{"compound": "Pt₃Al", "space_group": "P4/mbm", "system": "Hf_Al, 1 in 8", "method": "r2SCAN", "substitution energy [eV]": -1.29}
{"compound": "La₄Pt₄MgIn", "space_group": "P4/m", "method": "LDA", "bulk modulus B_0 [GPa]": 95}